Calculated properties

Q: What does DFT-r2SCAN give for an O atom (bonded to 4 In; 2.59 Å from the defect) at an O vacancy (charge 0; the missing O was bonded to 4 In; nearest metals In at 1.7 Å, In at 2.0 Å, In at 2.3 Å, In at 2.7 Å and In at 3.4 Å) in In₂O₃ (amorphous) (remark: such values missed their lab check; a learned potential made the glass)?
A: The ¹⁷O C_Q is 4.18 MHz and the quadrupole asymmetry parameter η is 0.44.

Q: What does DFT-r2SCAN give for an O atom (bonded to 1 In and 3 Zn at 1.91 to 2.10 Å) in amorphous In-Ga-Zn oxide (In:Ga:Zn = 1:1:4) (defect-free, quenched sample 6) (remark: such values missed their lab check; a learned potential made the glass)?
A: The ¹⁷O C_Q is 3.54 MHz and the quadrupole asymmetry parameter η is 0.51.

Task: estimate the DFT-r2SCAN result for an O atom (bonded to 2 Ga and 1 Zn at 1.87 to 1.94 Å) in amorphous oxide of Ga and Zn in the atomic ratio 2:1 (undefected host, quenched structure no. 7) (remark: such values missed their lab check; a learned potential made the glass).
Answer: ¹⁷O C_Q 6.43 MHz and quadrupole asymmetry parameter η 0.18

Task: estimate the DFT-r2SCAN result for an O atom (bonded to 1 In and 3 Zn; to 4 Zn without the defect; 2.11 Å from the defect) at an O vacancy (charge +2; the missing O was bonded to 1 In and 3 Zn; nearest metals Zn at 1.6 Å, Zn at 2.2 Å, Zn at 2.2 Å, In at 3.2 Å and In at 3.3 Å) in amorphous oxide of In and Zn in the atomic ratio 1:2 (remark: such values missed their lab check; a learned potential made the glass; includes a lasting rearrangement of the glass).
Answer: ¹⁷O C_Q 2.03 MHz and quadrupole asymmetry parameter η 0.47